First-principles data

- cubic aluminium antimonide, interstitial zinc atom (Zn$_{i}$), atoms exchanged with reservoirs of the pure elements: r2SCAN+rVV10 with HSE06 band edges (remark: a lower state may be missing; not checked against measurements) formation energy with Fermi level in mid gap 1.66 eV, most stable charge with Fermi level in mid gap 0.00 e
- C (Fd-3m), interstitial Ar, with the pure elements as reservoirs: HSE06 (remark: a lower state may be missing; not checked against measurements) formation energy with Fermi level in mid gap 27.53 eV, most stable charge with Fermi level in mid gap 0.00 e, formation energy with Fermi level at valence band top (charge +2) 25.27 eV, formation energy with Fermi level at valence band top (charge +1) 26.16 eV, formation energy with Fermi level at valence band top (charge 0) 27.53 eV